Computed values

Compound  Space group  Case  Method  Remark  Result
SiH3(NMe2) adsorbed on bare bixbyite Y2O3(111)  -  coverage 0.52 per nm², intact  r2SCAN+rVV10  -  shortest N(adsorbate)-Y(surface) bond length 2.67 angstrom; shortest H(adsorbate)-Y(surface) bond length 2.17 angstrom; shortest Si(adsorbate)-O(surface) bond length 1.72 angstrom; largest change in Si–N bond distance upon adsorption 0.177 angstrom; largest change in Si–H bond distance upon adsorption 0.116 angstrom; largest change in C–N bond distance upon adsorption 0.015 angstrom
zinc-blende ZnS  F-43m  As on S's site, with the pure elements as reservoirs  HSE06  not checked against measurements  defect formation enthalpy with the Fermi energy at midgap 2.45 eV; favoured charge state with the Fermi energy at the middle of the band gap -1 e; defect formation energy ΔH_D,q (q = +2, E_F = E_V) 2.49 eV; defect formation energy ΔH_D,q (q = +1, E_F = E_V) 2.56 eV; defect formation energy ΔH_D,q (q = 0, E_F = E_V) 3.04 eV; defect formation energy ΔH_D,q (q = -1, E_F = E_V) 4.14 eV
α-cristobalite SiO₂ (101) with silanol number α_OH = 4.9 nm⁻² (single silanols)  -  Hf atom (in C6H20HfN3O3Sn; bonded to 3 O and N, and to 2 O of the surface) of the adsorbed product of the step Hf-O-H* + Sn(NMe2)4 → Hf-O-Sn(NMe2)3* + HNMe2 (earlier: HfCl4 binds at O-H and loses Cl as HCl, then H2O replaces the grafted group's Cl with OH, releasing HCl (three times)), θ = 0.61 nm⁻²  PBEsol ΔSCF on r2SCAN+rVV10 geometries  its lab check passed, but had no case like this; its calibration, in a metal, may not carry over; the product may have lower forms; less sure for a transition metal in a compound  Hf 4f7/2 binding energy (referenced to the vacuum level of the adsorbate-free surface, calibrated to one measured line) 21.90 eV
amorphous indium zinc oxide with an atomic In:Zn ratio of 1:2  -  O atom (bonded to 1 In and 3 Zn; 2.73 Å from the defect) at interstitial H (charge -1; as H on metal; nearest metals Zn at 1.6 Å, In at 2.3 Å, In at 2.5 Å, Zn at 2.8 Å and In at 3.1 Å)  r2SCAN  not checked against measurements; a learned potential made the glass; the structure isn't a minimum in HSE06; usually not the lowest form at this charge; includes a lasting rearrangement of the glass; without the cell's charged background, about 0.2 eV higher per unit of positive charge; with the core hole its sign may differ  O 1s BE shift (initial state only) vs. mean O BE of the defect-free film 0.36 eV; O 1s binding energy shift in the initial-state approximation, relative to the same atom without the defect 0.23 eV
tetragonal (P42/nmc) ZrO₂ with uncompensated O vacancies on 4.69% of the O sites  -  no external stress, supercell composition Zr₃₂O₆₁  HSE06 on r2SCAN+rVV10 geometries  not checked against measurements  calculated bandgap energy (counting any defect levels) 1.74 eV
a-Si₃N₄ surface at coverages of 4.3 nm⁻² for NH₂ and 4.3 nm⁻² for NH  -  F atom (in C2F3O2; bonded to C; one of 3 alike) of reacted CF3COOH (split into C2F3O2 (on Si) and H (on N)), θ = 0.86 nm⁻²  PBEsol ΔSCF on r2SCAN+rVV10 geometries  its lab check passed, but had no case like this; one small patch, and a learned potential made the glass; the surface is metastable, as it has a lower form; other products may be lower  F 1s binding energy (referenced to the vacuum level of the adsorbate-free surface, calibrated to one measured line) 692.81 eV
substitutional N at the O site in a-InGaZnO with In:Ga:Zn = 10:1:1  -  at an O site with original In–O bond lengths of 2.15, 2.15, 2.21 and 2.21 Å  HISS  a learned potential made the glass; not checked against measurements, and a related check on crystals missed; one site in one model  reaction energy ΔE for V_O (charge 0) + ½N₂ → filled site (charge -1) with E_F at the conduction band minimum (negative if favourable) -0.51 eV; reaction energy ΔE for V_O (charge +2) + ½N₂ → filled site (charge -1) with E_F at the conduction band minimum (negative if favourable) -1.51 eV
isolated neutral Br–Ag diatomic system  -  most stable electronic state found, E = 0 for the dissociated atoms  scalar-relativistic r2SCAN  not checked against measurements  potential energy of interaction with the atoms 0.3 Å apart 9965.5 eV; potential energy of interaction with the atoms 0.35 Å apart 6718.7 eV; potential energy of interaction with the atoms 0.4 Å apart 4760.9 eV; potential energy of interaction with the atoms 0.45 Å apart 3368.6 eV; potential energy of interaction with the atoms 0.5 Å apart 2406.7 eV; potential energy of interaction with the atoms 0.6 Å apart 1334.1 eV
Ta(NH₂)(HF)F₂* → Ta(NH₂)F₂* + HF* on the N-terminated ε-TaN(10-11) surface  -  -  RPBE//rev-vdW-DF2  a reactant or product has no intact minimum; the top lies below the separated reactants or products  activation energy from the adsorbed reactant -0.01 eV
otherwise uncovered (10-10) surface of GaN  -  reaction H2(g) + CH3* → H* + CH4(g) (exchange with a surface group; the molecule's H atom bonds to the surface group's C atom, and the rest of the molecule stays on the surface) at a surface Ga atom, neighbouring N capped by H, 1.32 nm² simulation cell  transition-state theory on HSE06-D3(BJ)//r2SCAN+rVV10  not checked against measurements  log10 of the number of barrier crossings per second per free site from the gas at 1 Torr, 700 °C -2.1; log10 of the number of barrier crossings per second per free site from the gas at 1 Torr, 900 °C -1.2; log10 of the number of barrier crossings per second per free site from the gas at 1 Torr, 1100 °C -0.5
isolated slab with 8 metal-atom layers built from bulk P42/nmc ZrO₂ in the (112) orientation  -  Miller indices referred to a 3.6 × 3.6 × 5.2 Å cell, 1 NH₃ adsorbed per 37 Å² surface cell on each side  r2SCAN on r2SCAN+rVV10 geometries  not checked against measurements; it may have no barrier to the lower form; sensitive to the arrangement of H; only metastable  abs(E_vac(top face) − E_vac(bottom face)) 0.14 eV
carbon substituted for silicon at the coincidence interface joining the silicon-terminated (111) faces of CoSi₂ and 3C-SiC  -  Γ = 1/1.10 atoms/nm², 9:13 interface supercell, twisted by 13.9°, SiC lattice strained 1.5% and 1.5%  r2SCAN  this method missed its lab check; an idealized interface, with no sites tried inside the SiC  Rice-Wang change in work of separation per solute atom, solute on the CoSi₂ fracture surface (negative if embrittling) 0.87 eV; change in interfacial work of separation ΔW_sep per area, solute on the CoSi₂ side after fracture 0.13 J/m2
c-Si  -  substitutional Pt atom, most stable configuration of each charge state  r2SCAN  -  diagonal component of the isotropic elastic dipole tensor, P_11 = P_22 = P_33 (charge state +2, E_F at VBM, positive for lattice expansion) -0.4 eV
In₂O₃ in the amorphous state  -  O atom (of a hydroxyl; neighbours In at 2.19 Å (which has 5 O), In at 2.25 Å (5 O), In at 2.54 Å (6 O); H at 0.978 Å; 0.98 Å from the defect) at interstitial H (charge +1; as a hydroxyl; nearest metals In at 2.6 Å, In at 2.6 Å, In at 2.6 Å, In at 3.1 Å and In at 3.5 Å), smeared by 1 eV, energy axis anchored to the peak position measured for ZnO  LAK with a full core hole on r2SCAN geometries  such values missed their lab check; a learned potential made the glass  O K-edge XANES onset energy at σ = 0.25 Mb 533.23 eV; O K-edge XAS centroid (528–548 eV) 539.11 eV; position of the 1st of 2 absorption peaks at the O K edge 535.6 eV; energy of the 2nd of 2 maxima in the oxygen K-edge X-ray absorption spectrum 538.9 eV
Ir(111) with a quarter monolayer of O adsorbed at fcc hollows in a (2×2) pattern  -  O atom (bonded to O, and to 2 Ir of the surface) of intact adsorbed O3, θ = 0.98 nm⁻²  r2SCAN ΔSCF on r2SCAN+rVV10 geometries  not checked against measurements; at best metastable, as a reacted form is lower  O 1s BE shift vs. O bound to O in O₃(g), with the adsorbate-free surface's work function added -4.41 eV; initial-state part of the O 1s XPS chemical shift relative to oxygen bonded to one neighboring oxygen in O₃ vapor (work function of the surface before adsorption added) 0.52 eV; final-state contribution to the O 1s core-level shift relative to O bonded to O in gas-phase O₃ after adding the work function of the adsorbate-free surface -4.93 eV
SiH2(NEt2)2 adsorbed on 4H-SiC(0001), with one OH on each top Si atom  -  coverage 0.56 × 10¹⁴ cm⁻², molecular state  rev-vdW-DF2//r2SCAN+rVV10  not checked against measurements; an idealized termination  adsorbate binding energy E_b (more negative = stronger binding) -0.55 eV